An In atom (neighbours O at 2.10, 2.10, 2.19, 2.21, 2.22 and 2.35 Å; nearest metal In at 3.23 Å; 4.65 Å from the defect) at an O vacancy holding one H (charge 0; as H on metal; the missing O was bonded to 2 In and 1 Zn; nearest metals In at 1.9 Å, In at 2.3 Å, Zn at 2.4 Å, In at 3.2 Å and Zn at 3.3 Å) in low-density a-InGaZnO4 model with ρ = 5.53 g·cm⁻³ was studied in r²SCAN (remark: a learned potential made the glass; this form is never the stable one in HSE06), where its net s spin on the atom (in its PAW sphere) equals 0.003 electrons, its net p spin on the atom (in its PAW sphere) equals 0.000 electrons and its net d spin on the atom (in its PAW sphere) equals 0.001 electrons.